At the hybrid DFT (HSE06) level, Au3Cu12Zn10Ag2 (space group #5) (well-separated dopants) (remark: doubtful: it includes the strain energy of another functional's geometry) shows an interaction energy of the pair (negative for attraction) of -0.060 eV.

According to DFT-PBEsol, Pt on the vanadium site in B2 VRu (space group #221) (sublattice concentration 1/16) has a substitution energy of -0.27 eV.

According to DFT (r2SCAN), a neutral Se vacancy (site 7 of 8) in Nb2WMoSe8 (space group P3m1) (36-atom cell, from the pure elements) (remark: doubtful: it includes the strain energy of another functional's geometry) has a formation energy of 2.34 eV.

According to HISS, La on the Y site in YMn2PN (space group #63) (sublattice concentration 1/6) has a net spin moment of the cell of 38.94 μB and a largest spin moment on one atom of 3.021 μB.

At the rVV10 level, a two-dimensional (2D) nanosheet of TaSiTe (space group #129) (thickness of 3 layers) shows a cleavage energy of 0.53 J/m².

According to TM, a neutral Sc monovacancy in Mg2Sc6C (space group #225) (calculated in a cell of 36 atoms) has a density of states within about 0.4 eV of the Fermi level of 1.099 states/eV per atom.

According to hybrid DFT (HSE06), the (11-20) surface of YHfN2 (space group #166) (8.2 Å thick) has a calculated band gap of 0.00 eV.

At the MS-PBEl level, a neutral Br-on-Cl antisite in CsAgBr2Cl (space group I4/mmm) (30-atom cell) shows a calculated widest gap near the Fermi level of 1.920 eV and a calculated gap between filled and empty levels of 0.000 eV.

According to hybrid DFT (HSE06), NbTe4 (space group #15) has a calculated gap between filled and empty levels of 0.000 eV.

At the DFT (LDA) level, Mn3Ir2Pt10Ga (space group #25) (well-separated dopants) shows a density of states within about 0.4 eV of the Fermi level of 0.855 states/eV per atom, a spin polarisation near the Fermi level of 37.34 %, a net spin moment of the cell of 11.2 μB and a largest spin moment on one atom of 3.401 μB.

At the DFT (r2SCAN) level, Ti2Cr2CuTe8 (space group #44) shows a density of 6.125 g/cm³, a mean distance to the nearest neighbour of 2.645 Å, a lattice constant a of 7.800 Å, a lattice constant b of 8.032 Å, a lattice constant c of 11.11 Å and a mean distance from Ti to its 6 nearest neighbours of 2.782 Å.

At the hybrid DFT (HSE06) level, Pt4B (space group R-3m) shows a density of states within about 0.2 eV of the Fermi level of 0.451 states/eV per atom.